Calculated properties

## aluminum nitride, Pd(Al), charge -1, spin 1, about Cs symmetry, nucleus: Pd with 4 N at 2.13 to 2.16 Å, part of the defect and with the most spin
HSE06 results
remark: transition-metal guests' couplings missed their lab check; the orbital term is left out, and may be large
isotropic ¹⁰⁵Pd hyperfine coupling a: 69.0 MHz
axial ¹⁰⁵Pd hyperfine coupling b (A∥ = a + 2b): -11.0 MHz

## beta-Ga2O3 (C2/m), Pd on Ga's site, charge -1, spin 1, on the Ga site with 6 O at a mean 2.00 Å, about Cs symmetry, nucleus: Pd with 6 O at 2.12 to 2.24 Å, part of the defect and with the most spin
DD-PBE0 on HSE06 geometries results
remark: transition-metal guests' couplings missed their lab check; the orbital term is left out, and may be large
isotropic ¹⁰⁵Pd hyperfine coupling a: 106 MHz
axial ¹⁰⁵Pd hyperfine coupling b (A∥ = a + 2b): 3.41 MHz